Computed values

When Au5Hf3 (P4/mmm, no. 123) is calculated with r2SCAN meta-GGA, the unit-cell edge length a is 3.523 Å and the c is 12.01 Å.
When Cl substituting for O (site 2 of 3) in BaHfAs2O8 (C2/m) (1 in 24) is calculated with r2SCAN meta-GGA, the computed largest gap near E_F is 2.115 eV and the computed energy gap between occupied and unoccupied states is 1.047 eV.
When a neutral H interstitial in LaRuIrP2 (P4/nmm) (30-atom cell) is calculated with r2SCAN+SOC, the electronic density of states near the Fermi level (within about 0.4 eV) is 0.342 states/eV per atom.
We ran HSE06 hybrid DFT on the (100) facet of ZnCaSrAs2 (Cmc21, no. 36) (8.5 Å film) and found that its mean nearest-neighbour distance is 2.666 Å, its slab thickness between the outermost nuclei is 6.753 Å and its shortest interatomic distance is 2.425 Å.
When MoBa3O6 (R-3, no. 148) is calculated with r2SCAN meta-GGA, the single-crystal elastic constant C44 is 16.58 GPa, the ν (Hill average) is 0.383, the polycrystalline P-wave velocity is 4.620 km/s, the polycrystalline transverse sound velocity is 2.010 km/s and the Debye temperature from elastic constants is 256.0 K.
We ran r2SCAN+D3(BJ)-ATM on the (010) facet of InZnGeAs3 (Cm, no. 8) (8.2 Å film) and found that its valence band maximum below the vacuum level is 5.10 eV.
We ran DSH on a neutral arsenic vacancy defect (site 1 of 4) in In2PAs (P3m1, no. 156) (48-atom cell) and found that its computed energy gap between occupied and unoccupied states is 0.000 eV and its largest single-site spin moment (m_max) is 0.072 μB.
We ran r2SCAN+D3(BJ)-ATM on the (11-20) facet of Nb2Li2Se3S (P3m1, no. 156) (6.9 Å film) and found that its valence band maximum below the vacuum level is 4.17 eV.
We ran DFT-LDA on tungsten replacing indium in indium disilicate (C2/m, no. 12) (1 in 6) (remark: doubtful: differences from other cells or methods may come from unequal k-meshes, smearings or other settings) and found that its largest single-site spin moment (m_max) is 2.279 μB.
When Zn substituting for Al in Pd3Al (P4/mbm) (1 in 8) is calculated with r2SCAN meta-GGA, the unit-cell edge length a is 5.353 Å, the c is 4.071 Å, the average distance from the dopant site to its 8 nearest neighbors is 2.619 Å and the per-atom volume change ΔV/V_0 is 0.057 %.
When iodine replacing sulfur (site 1 of 7) in ZrHf3S7Se (P3m1, no. 156) (1 in 28) is calculated with rVV10, the substitution energy is 0.70 eV.
We ran optPBE-vdW on MoCrY2CSi2 (Cm, no. 8) and found that its electronic density of states near the Fermi level (within about 0.2 eV) is 0.357 states/eV per atom.